First-principles data

* C3ClN (P2_1/m): r2SCAN+D3(BJ) cell volume per atom 17.3 Å³ per atom